DFT results

rev-vdW-DF2 run on cubic antiperovskite Cu₃PdN, carbon dopant on a nitrogen site (CN), 1 in 8 finished: electronic density of states near the Fermi level (within about 0.4 eV) = 0.137 states/eV per atom
DD-RSH-CAM run on monoclinic InBi₃S₆ [Cm], selenium dopant on a sulfur site (SeS) (site 3 of 6), 1 in 18 finished: calculated largest gap near EF = 1.480 eV, calculated electronic gap between occupied and empty levels = 1.480 eV
HSEsol run on orthorhombic VCuK₂S₄ [Fddd], (100) slab, 6.7 Å film (remark: doubtful) finished: electron affinity (EA) = 3.86 eV
r2SCAN run on Ag3La2GaO6 [C2/m] finished: calculated band gap = 2.35 eV
mBEEF run on triclinic Ag₂Mg₁₃ [P1̄], lead dopant on a silver site (PbAg), 1 in 6 (remark: doubtful: it includes the strain energy of another functional's geometry) finished: substitution energy E_sub = 0.54 eV
r²SCAN+D3(BJ)-ATM run on chalcopyrite InAgS₂, silicon dopant on a silver site (SiAg), 1 in 10 (remark: doubtful: it includes the strain energy of another functional's geometry) finished: substitution energy E_sub = 2.56 eV
r2SCAN run on rhombohedral Mo₃AsP₂ [R32] finished: formation energy = -0.54 eV per atom
r²SCAN+SOC run on hexagonal Al₂Sc [P6₃/mmc], yttrium dopant on a scandium site (YSc), 1 in 12 finished: substitution energy E_sub = -0.01 eV
r²SCAN+D3(BJ) run on hexagonal AlCaAsO [P6₃mc] finished: conduction-band effective mass = 0.32 mₑ
r2SCAN run on orthorhombic GaV₃N [Cmcm] finished: volume per atom = 11.8 A^3/atom
optPBE-vdW run on hexagonal Pt₅Co [P6̄2m], gold dopant on a platinum site (AuPt) (next to 2 Co and 10 Pt), 1 in 30 (remark: doubtful: it includes the strain energy of another functional's geometry) finished: substitution energy E_sub = 0.44 eV
r2SCAN run on rhombohedral BiHg₆Ag₂SbO₁₂ [R3̄] finished: volume per atom = 15.8 A^3/atom
HSE06 run on HfSHBr, Ta substituting for Hf in a sheet, 1 in 9 (remark: doubtful) finished: electron affinity (EA) = 4.47 eV
r²SCAN+SOC run on L12 TiAl3 [Pm-3m], Nb substituting for Al, 1 in 24 finished: electronic density of states near the Fermi level (within about 0.4 eV) = 0.480 states/eV per atom
r2SCAN run on NbMoCu2Al8 [P312], neutral Cu vacancy (next to 9 Al and 3 Mo), 36-atom cell finished: mean radial shift ⟨Δr⟩ of the defect's first neighbours (negative if inward) = -0.010 angstrom, largest displacement of a host atom = 0.292 angstrom
HISS run on monoclinic BiMgS₂Br [C2/m], (100) slab, 6.3 Å film finished: electron affinity (EA) = 3.79 eV